DFT-PBEsol gives Ba3Mo2O9 in R-3c a cell volume per atom of 14.4 Å³/atom.
PET-OMAD-S (machine-learned potential) predicts that a (100) slab of CdSn4Te5 in I4/m (14.8 Å film) has a specific surface energy of 0.30 J m-2.
DFT (r2SCAN) gives Zr4ZnInC2 in P-6m2 a theoretical band gap of 0.00 eV.
MACE-MPA-0 (machine-learned potential) predicts that UNiPt4 in F-43m has a ΔE_f of -0.43 eV/atom.
DFT (r2SCAN) predicts that Ba replacing Sr (Ba_{Sr}) in Sr2Ag4GaSn3 in C222 (1 in 6) has a ΔE_sub of -0.16 eV.
DFT (r2SCAN) gives a neutral In vacancy in Pt5In in C2/m (36-atom cell) an average outward breathing displacement of the defect's nearest neighbours of -0.073 angstrom and a maximum host-atom displacement of 0.094 angstrom.
DFT-PBEsol gives Ga5PAs3Sb in R3m a VRH shear modulus G of 39.41 GPa, an isotropic Young's modulus in the Voigt–Reuss–Hill (VRH) scheme of 98.72 GPa, a stiffness matrix element C11 of 123.7 GPa, a stiffness matrix element C12 of 41.80 GPa, a stiffness matrix element C13 of 32.63 GPa and a stiffness matrix element C33 of 136.8 GPa.
vdW-DF2 gives a (100) slab of Mg4NiO5 in C2/m (12.8 Å film) a largest atomic spin magnetic moment of 1.541 μB.